According to LDA, a La<sub>2</sub>CuSi(11-20) slab (R3m) (8.4 Å thick film) (remark: doubtful: it includes the strain energy of another functional's geometry) has a surface energy σ of 1.15 J m⁻².
At the r2SCAN level, substitutional silicon on the carbon site (next to 2 Ta and 4 Ti) in Ti<sub>5</sub>Ta<sub>3</sub>C<sub>4</sub> (Cm) (1 of 8 replaced) shows a density of states N(E) averaged over approximately E<sub>F</sub> ± 0.4 eV of 0.610 states/eV per atom.
At the HISS level, a PbBiO<sub>2</sub>F(100) slab (P2<sub>1</sub>/m) (12.3 Å thick film) shows a calculated band gap of 4.18 eV.
At the AM05 level, a neutral iron antisite on the gold site in Hf<sub>5</sub>Fe<sub>2</sub>Au (I4/mcm) (calculated in a cell of 32 atoms) shows a density of states N(E) averaged over approximately E<sub>F</sub> ± 0.4 eV of 0.951 states/eV per atom.
According to r2SCAN, ScHf<sub>2</sub>NiCu<sub>2</sub>Al<sub>3</sub> (Amm2) has a density of states N(E) averaged over approximately E<sub>F</sub> ± 0.4 eV of 0.547 states/eV per atom.
According to HISS, a Sr<sub>6</sub>Pt<sub>2</sub>Au(11-20) slab (P-31m) (14.8 Å thick film) has a calculated band gap of 0.00 eV.
At the HSE06 level, the (001) surface of LaRh4Sn6 (I-42m) (9.6 Å film) shows a work function Φ of 4.53 eV.
At the r2SCAN level, a (101) film of PtGaSi (about 10 Å thick (on the ordered crystal's own axes), with In for the outermost Ga) shows a work function Φ of 4.58 eV.
According to rigid-ion Morse (force field), a Sc<sub>2</sub>Zr<sub>2</sub>O<sub>7</sub>(010) slab (C2/m) (8.9 Å thick film) has a surface energy σ of 1.31 J m⁻².
At the PET-MAD-S 1.6 (machine-learned potential) level, a neutral germanium vacancy defect in Si<sub>2</sub>GeSn (Imm2) (vs. pure elements, 32 atoms/cell) shows a defect formation enthalpy ΔH<sub>f</sub> of 3.38 eV.
At the TASK level, Rb<sub>2</sub>NaLiCu<sub>2</sub>As<sub>2</sub> (Pm) shows an orientationally averaged effective hole mass (harmonic average) of 0.505 mₑ.
According to WC, a PdCo<sub>3</sub>SiGe<sub>3</sub>(010) slab (Cm) (5.4 Å thick film) has a density of states N(E) averaged over approximately E<sub>F</sub> ± 0.2 eV of 0.636 states/eV per atom.